DFT results

Cs2Ba2Cl5Br (Cmmm) by DFT (LDA) -> calculated band gap 4.31 eV
trigonal Ge2Ni3Pt2Si3 (P3m1) by DFT-r2SCAN -> calculated band gap 0.00 eV